Simulation summary

- B in place of Si at the (113) twin boundary in C54-phase TiSi₂, 1.4 solute atoms per nm², with a the shortest axis and c the longest: r²SCAN shortest boron-silicon distance 2.03 Å, shortest boron-titanium distance 2.46 Å, Bader charge of the B solute -1.94 e, GB expansion along the plane normal, referenced to the clean GB -0.12 Å